DFT results

At the DFT (r2SCAN) level, Sr3Au6Sn5 intermetallic (Pmmn) shows a DOS at the Fermi level (SOC included) of 0.37 per eV per atom.